We ran DFT (PBEsol) on the band of the bend of CH bonded to two C and Ru (mixed with the C-C stretch of CH bonded to two C and Ru; the 4th highest in wavenumber of 5 such; 2 modes per cell) at the reacting site after the step O-H* + Ru(EtCp)(dmpd) → O-Ru(EtCp)* + Hdmpd (dmpd = 2,4-dimethylpentadienyl) on (101) surface of α-cristobalite SiO<sub>2</sub> with 4.9 Q³ silanols/nm² (lateral cell size 1.6 nm²) (remark: such values missed their lab check in r2SCAN+rVV10; the product may have lower forms) and found that its harmonic vibrational frequency (intensity-weighted average) is 995 cm⁻¹.
When a vacancy of Si in zinc-blende SiGe (F-43m) (an ordered alloy, charge -2, spin 1, about C3v symmetry, nucleus: Si with 4 Ge at 2.40 to 2.44 Å, 4.45 Å from the atom with the most spin, mean of 3 alike) is calculated with r2SCAN on HSE06 geometries (remark: the ground state is unsure; rough, as it's sensitive to the k-mesh; the isotropic part lacks core polarization), the isotropic hyperfine constant a(²⁹Si) is -6.80 MHz and the axial spin-dipolar term b of the ²⁹Si A-tensor (A∥ = a<sub>iso</sub> + 2b) is -1.11 MHz.
When the gas-phase dissociative electron attachment e⁻ + TeH(OMe) → TeH⁻ + OCH3 is calculated with r2SCAN-D4//ωB97X-D3(BJ) (remark: not checked against measurements), the reaction threshold energy from thermochemistry at 0 K is -0.18 eV.
When CH<sub>2</sub>CHCH<sub>2</sub> on O-precovered Ir(211) (3.7 O/nm²) (simulation cell of 1.09 nm² in the surface plane) is calculated with rev-vdW-DF2, the nearest surface Ir distance from adsorbate C is 2.15 angstrom, the r<sub>max</sub>(C–H), adsorbate-internal bonds is 1.10 angstrom and the longest C–C bond in the adsorbed species is 1.46 angstrom.
When Ti-doped polar orthorhombic Hf<sub>0.5</sub>Zr<sub>0.5</sub>O<sub>2</sub> (Pca2₁) with Ti on 6.25% of cation sites (epitaxial constraint: polar phase (001), biaxial strain +1%, orientation of lowest energy for this phase, 1 SQS, Hf<sub>15</sub>Zr<sub>15</sub>Ti<sub>2</sub>O<sub>64</sub>) is calculated with r2SCAN+rVV10 (remark: not checked against measurements), the calculated band-gap energy (counting any defect levels) is 3.42 eV.
We ran ωB97M-V//ωB97X-D3(BJ) on removal of a neutral CO fragment from FeF<sub>2</sub>(CO)<sub>4</sub>⁺ in vacuum to leave FeF<sub>2</sub>(CO)<sub>3</sub>⁺ (remark: not checked against measurements; a ground state's spin is unsure) and found that its ΔE<sub>diss</sub>(0 K) is 0.35 eV.
When HF-mediated Si–N bond cleavage in the Si(NHSiH<sub>3</sub>)<sub>2</sub>(NH<sub>2</sub>)-NH<sub>2</sub> cluster model of SiN_x in water (3 extra explicit H2O, [etchant] = 1 M, associative pathway) is calculated with ωB97M-V/C-PCM//B3LYP-D4 (remark: this method missed its lab check; the change with temperature is unreliable; ωB97M-V's Si-N barriers are far below those from measured etch rates), the log10 k (Eyring, per bond, k in s⁻¹, 80 °C, 1 M etchant) is 7.5.
When V<sub>3</sub>GeN (Cmcm) (r2SCAN-relaxed structure, a < c < b) is calculated with HSE06 hybrid DFT (remark: a lower, magnetic state may exist), the G/A (ballistic) across (001) is 0.526 ×10¹⁵ S/m², the G/A (ballistic) across (100) is 0.529 ×10¹⁵ S/m², the G/A (ballistic) across (010) is 0.528 ×10¹⁵ S/m², the G/A (ballistic) across (110) is 0.532 ×10¹⁵ S/m², the G/A (ballistic) across (101) is 0.561 ×10¹⁵ S/m² and the G/A (ballistic) across (011) is 0.572 ×10¹⁵ S/m².